Simulation summary

HSE06+D3 gives a 2D sheet of monoclinic Zr2Se3Te [#12] (1L nanosheet) a conduction band minimum below the vacuum level of 4.92 eV.

HSE06+D3(BJ) predicts that a sheet of Pt2PdSe6 [P-31m] (2 layers) has a conduction band minimum below the vacuum level of 4.73 eV.

r2SCAN gives the (11-20) surface of CdIn4As4Se [R3m] (8.6 Å film) a conduction band minimum below the vacuum level of 4.06 eV.

N12 gives monoclinic manganese gallate (110) [#12] (5.7 Å thick film) (remark: not the ground state) a conduction band minimum below the vacuum level of 3.66 eV.

PBEsol gives orthorhombic BaLaNO (100) [#29] (11.1 Å thick film) a conduction band minimum below the vacuum level of 1.27 eV.

HISS predicts that the (010) surface of LaYS3 [P21/m] (11.9 Å film) has a conduction band minimum below the vacuum level of 3.46 eV.

HSE12s predicts that the (11-20) surface of InAl3N2As2 [P3m1] (3.6 Å film) (remark: doubtful: this k-mesh is coarse for a metal) has a conduction band minimum below the vacuum level of 3.25 eV.

PBEsol predicts that tetragonal Rb2NiBr5 (100) [#107] (14.9 Å thick film) has a conduction band minimum below the vacuum level of 5.61 eV.

WC gives the (010) surface of Ag2TlAsS4 [I222] (16.9 Å film) (remark: doubtful: the cells may differ in a second way, such as a distortion that only some of them made, so their differences needn't come from the stated change) a conduction band minimum below the vacuum level of 4.16 eV.

PBEsol gives monoclinic calcium pyrovanadate (110) [#12] (16.7 Å thick film) a conduction band minimum below the vacuum level of 3.68 eV.

r2SCAN predicts that the (001) surface of PtSbAs [P213] (6.2 Å film) has a conduction band minimum below the vacuum level of 4.61 eV.

HSE06 predicts that a neutral Se-on-S antisite (site 4 of 5) in a sheet of Sn4GeS5Se5 (simulation box of 30 atoms) (remark: doubtful) has a conduction band minimum below the vacuum level of 5.40 eV.